Simulation summary

trigonal BaMoWO6 (P312, trigonal) / r²SCAN+rVV10 (remark: doubtful: it includes the strain energy of another functional's geometry) / energy of mixing from BaW2O6 and BaMo2O6 in the C2/m structure 31.70 meV/atom